| Compound | Symmetry | Case | Theory | Remark | Result | measured |
|---|---|---|---|---|---|---|
| Sc₃NCl₃ | I4₁32 | wavelength: 1000, thickness: 10 | r2SCAN | - | least plasma energy over polarisations 2.08 eV; ratio of the second-greatest to the greatest of the three principal plasma energies 1; reflectance at 1000 nm 41 %; plasmonic quality −ε1/ε2 at 1000 nm 0.00; lightness L* 70; redness a* 2 | - |
| Li₂ZnGa | F4̄3m | - | r2SCAN | - | density 4.35 g/cm³; energy above competing phases -7 meV/atom; cohesive energy 2.20 eV/atom; states at Fermi level 0.22 per eV per atom | - |
| YCoC₂(102) surface | Amm2 | NM calculation | r2SCAN | - | surface energy 1.75 J/m² | - |
| Rb₄Hf₄Ge₃O₁₆(011̄2) surface | R3m | - | r2SCAN | may be polar | surface energy 0.81 J/m² | - |
| MgCuSb | I4̄c2 | - | HSE06 | - | theoretical least direct gap 0.72 eV | - |
| MgB₂C | Cmcm | - | r2SCAN | - | bulk modulus 162 GPa | - |
| TiSnS3 | Pnma | - | rev-vdW-DF2 | - | net moment 0.00 μB per atom | - |
| HfZr₂Pd | Cmcm | - | PBEsol | - | volume 20.2 Å³ per atom | - |
| CaCeCu2O4 | C2/m | - | r2SCAN+U | - | energy of formation -2.44 eV per atom | - |
| Hf₄CN₃ | Cmmm | - | r2SCAN, from the optical spectrum | - | plasma energy of the free electrons 7.13 eV | - |
| FeSb₂ | Pnnm | - | r2SCAN | - | energy of formation 0.07 eV per atom | formation enthalpy = -15.1 kJ/mol (298 K) |
| chalcopyrite CuAlTe₂(110) surface | - | - | r2SCAN | - | ionization potential 5.16 eV | - |
| TiMo4N3 | P21/m | - | r2SCAN | - | net moment 0.00 μB per atom | - |
| NiCo₂Te₄ | Fd3̄m | spin-orbit: if heavy | the Boltzmann equation for a metal (on r2SCAN's electron-phonon coupling, with PBEsol's spin-orbit correction) | - | phonon-limited resistivity at 300 K in r2SCAN, with any correction for spin-orbit coupling 45.96 μΩ cm; phonon-limited resistivity at 300 K along the best direction in r2SCAN, with any correction for spin-orbit coupling 45.96 μΩ cm; ratio of the highest to the lowest resistivity by direction in r2SCAN, with any correction for spin-orbit coupling 1.00; mean free path of electrons at 300 K in r2SCAN, with any correction for spin-orbit coupling 15.5 nm; Drude lifetime of the electrons at 300 K 21.2 fs; resistivity at 300 K of a square wire 8 nm wide in r2SCAN, with any correction for spin-orbit coupling 88.6 μΩ cm | - |
| LiMg₄Pd₄GeSb₃ | Pmm2 | - | r2SCAN+rVV10 | - | net moment 0.00 μB per atom | - |
| NaNbO₃ | Pc | - | r2SCAN | - | electronic permittivity by r2SCAN 4.86 | - |
| Sc₃BN | Imm2 | - | r2SCAN | - | volume 15.8 Å³ per atom | - |
| CaAl₂SiS₆ | P1 | - | HSE06 | - | theoretical least direct gap 4.27 eV | - |
| Ca3BSb | Pm-3m | (210) surface | r2SCAN | - | surface energy 0.70 J/m² | - |
| Li₆YBi₂Sb | R3m | - | HSE06+D3 | - | energy of formation -0.87 eV per atom | - |
| half-Heusler NbIrGe | F-43m | gap: HSE06, wavelength: 365, period: 100, width: 30, height: 150 | an index that was given by hand | a lower bound, with an index that was given by hand | wire-grid extinction ratio at 365 nm 67.6 dB | - |
| BeSiP₂ | Pna2₁ | - | r2SCAN | - | volume 16.7 Å³ per atom | - |
| FeGeS | Pmn21 | - | r2SCAN | - | density 6.33 g/cm³; energy above competing phases 162 meV/atom; cohesive energy 4.04 eV/atom | - |
| SiO₂ | I4̄2d | - | r2SCAN | - | theoretical band gap 6.56 eV | SiO2 (quartz, P3121): band gap = 9.0 eV (approximate) |
| NiAl₂O₄ | Fd3̄m | temperature: 300 | Boltzmann equation in PET-OMat, on a structure that the potential relaxed and DFT didn't | - | share of the lattice thermal conductivity that is tunnelling between modes at 300 K by the Boltzmann equation in a learned potential 5.00 %; share of the heat-carrying phonons' scattering that is by four-phonon collisions at 300 K by the Boltzmann equation in a learned potential 2.0 %; free path beyond which half of the heat is carried at 300 K by the Boltzmann equation in a learned potential 39.3 nm; lattice thermal conductivity along a at 300 K by the Boltzmann equation in a learned potential 15.76 W/(m K); lattice thermal conductivity along b at 300 K by the Boltzmann equation in a learned potential 15.76 W/(m K); lattice thermal conductivity along c at 300 K by the Boltzmann equation in a learned potential 15.76 W/(m K) | - |
| Cs₃InBi₂ | Ibam | - | full matrix elements in PBEsol, on HSE06's bands | - | hole mobility from full matrix elements 10 cm²/(V s) | - |
| double half-Heusler Ti₂FeNiSb₂ | I4̄2d | - | HSEsol | - | density 7.48 g/cm³; energy above competing phases -22 meV/atom | - |
| ordered Au₃Sn₃.₅Si₁.₅P₆ | C2 | - | r2SCAN+rVV10 | - | energy of formation -0.10 eV per atom | - |
| MgMnF4 | P2/c | - | r2SCAN+U | - | shear modulus 37 GPa; Young's modulus 97 GPa | - |
| Hf3Al3C5 | R3m | spin-orbit: if heavy | the bands' velocities (r2SCAN, with PBEsol's spin-orbit correction) | - | plasma energy in r2SCAN, with any correction for spin-orbit coupling 3.53 eV | - |
| PrFeN₂(130) surface | Cmcm | - | r2SCAN | - | surface energy 1.22 J/m² | - |
| Fe₂Cr₃O₁₂ | P2₁/c | - | r2SCAN+U | - | theoretical least direct gap 2.30 eV | - |